First-principles data

When neutral Mo<sub>Ir</sub> in cubic MoCr<sub>4</sub>Ir (F-43m, #216) (supercell size: 24 atoms, reference: pure elements) is calculated with SCAN (remark: doubtful: it includes the strain energy of another functional's geometry), the defect formation energy is 1.0 eV. When a neutral Pd vacancy (site 1 of 3) in SrPd12 (Immm) (26-atom cell, Pd-rich) is calculated with DFT-r2SCAN, the defect formation energy is 1.2 eV. When neutral Pt<sub>Te</sub> (site 1 of 2) in triclinic ordered PtSe<sub>1.2</sub>Te<sub>0.8</sub> (P-1, #2) (supercell size: 30 atoms, reference: pure elements) is calculated with r2SCAN+SOC (remark: doubtful: it includes the strain energy of another functional's geometry), the defect formation energy is 1.2 eV. When a neutral In interstitial in BaZnIn (C2/m) (24-atom cell, from the pure elements) is calculated with DFT-PBEsol, the defect formation energy is 0.4 eV. When a neutral Ga interstitial in ZnGa2SSe3 (P1) (35-atom cell, from the pure elements) is calculated with DFT-r2SCAN, the defect formation energy is 2.7 eV. We ran MACE-MPA-0 (machine-learned potential) on neutral Ta<sub>Na</sub> in rhombohedral NaSr<sub>3</sub>TaO<sub>6</sub> (R-3c, #167) (supercell size: 44 atoms, reference: pure elements) and found that its defect formation energy is 3.6 eV. When neutral Zn<sub>Cd</sub> in orthorhombic CdZn<sub>2</sub>S<sub>3</sub> (Imm2, #44) (supercell size: 30 atoms, reference: pure elements) is calculated with PET-OMat-S (machine-learned potential), the defect formation energy is -0.3 eV. When neutral V<sub>W</sub> (next to 6 Se) in trigonal TaWSSe<sub>3</sub> (P3m1, #156) (supercell size: 36 atoms, reference: pure elements) is calculated with DFT-r2SCAN (remark: doubtful: it includes the strain energy of another functional's geometry), the defect formation energy is 5.1 eV. We ran DFT-HSE06 on neutral H<sub>i</sub> in orthorhombic In<sub>13</sub>Bi<sub>3</sub> (Amm2, #38) (32-atom host supercell, Bi-rich regime) (remark: doubtful: it includes the strain energy of another functional's geometry) and found that its defect formation energy is 0.8 eV. When neutral He<sub>i</sub> in monoclinic Ba<sub>5</sub>LaO<sub>6</sub> (C2/m, #12) (supercell size: 36 atoms, reference: pure elements) is calculated with DFT-HSE06 (remark: doubtful: it includes the strain energy of another functional's geometry), the defect formation energy is 1.0 eV. When a neutral In vacancy in a sheet of InSiTe3 (30-atom cell, from the pure elements) is calculated with SCAN+rVV10 (remark: doubtful: it includes the strain energy of another functional's geometry), the defect formation energy is 3.1 eV. When neutral V<sub>P</sub> (next to 3 Al and 1 In) in trigonal ordered In<sub>1.5</sub>Al<sub>0.5</sub>NP (P3m1, #156) (supercell size: 32 atoms, reference: pure elements) is calculated with DFT-PBEsol, the defect formation energy is 3.2 eV. We ran DFT-r2SCAN on neutral Zr<sub>i</sub> in orthorhombic Zr<sub>5</sub>Ge<sub>2</sub>Sb (Fmmm, #69) (supercell size: 32 atoms, reference: pure elements) and found that its defect formation energy is 4.3 eV. We ran DFT (LDA) on neutral H<sub>i</sub> in cubic TiNbCo<sub>6</sub> (Fm-3m, #225) (supercell size: 32 atoms, reference: pure elements) (remark: doubtful: it includes the strain energy of another functional's geometry) and found that its defect formation energy is -1.0 eV. When a neutral O vacancy (site 3 of 6) in MgCd3Zn2O6 (Pm) (24-atom cell, from the pure elements) is calculated with DFT-HSE06 (remark: doubtful: it includes the strain energy of another functional's geometry), the defect formation energy is 2.6 eV. We ran DFT (LDA) on neutral V<sub>Te</sub> (site 2 of 2) in triclinic MgGa<sub>2</sub>Se<sub>2</sub>Te<sub>2</sub> (P1, #1) (supercell size: 35 atoms, reference: pure elements) and found that its defect formation energy is 2.1 eV. When neutral V<sub>Cl</sub> (2-fold site) in triclinic potassium germanium trichloride (P-1, #2) (supercell size: 30 atoms, reference: pure elements) is calculated with DFT-HSE06, the defect formation energy is 2.9 eV. We ran rVV10 on neutral Se<sub>S</sub> (site 1 of 3) in trigonal Hf<sub>2</sub>SnS<sub>3</sub>Se<sub>3</sub> (P3m1, #156) (supercell size: 63 atoms, reference: pure elements) and found that its defect formation energy is 0.6 eV. We ran DFT-PBEsol on a neutral Zr-on-Ge antisite in Zr4GeP2 (P21/m) (28-atom cell, from the pure elements) and found that its defect formation energy is 3.6 eV. We ran DFT-HSE06 on neutral V<sub>Ir</sub> in tetragonal Ir<sub>4</sub>Ni<sub>5</sub> (I4/mmm, #139) (27-atom host supercell, Ni-rich regime) (remark: doubtful: it includes the strain energy of another functional's geometry) and found that its defect formation energy is 2.3 eV. We ran SevenNet-l3i5 (machine-learned potential) on neutral Nb<sub>V</sub> (site 2 of 3) in trigonal NbVC (P3m1, #156) (supercell size: 36 atoms, reference: pure elements) and found that its defect formation energy is 0.4 eV. We ran r2SCAN+D3(BJ)-ATM on neutral V<sub>Al</sub> (site 1 of 6) in monoclinic Al<sub>6</sub>P<sub>3</sub>As<sub>2</sub>Sb (Cm, #8) (supercell size: 36 atoms, reference: pure elements) and found that its defect formation energy is 3.7 eV. When neutral Pt<sub>i</sub> in orthorhombic ScPtZn (Cmcm, #63) (supercell size: 36 atoms, reference: pure elements) is calculated with PET-OMAD-S (machine-learned potential), the defect formation energy is 0.7 eV. We ran r2SCAN+D3(BJ) on neutral V<sub>Ba</sub> (site 2 of 2) in trigonal Ba<sub>3</sub>CaSn<sub>2</sub>O<sub>9</sub> (P-3m1, #164) (supercell size: 30 atoms, reference: pure elements) and found that its defect formation energy is 10.7 eV.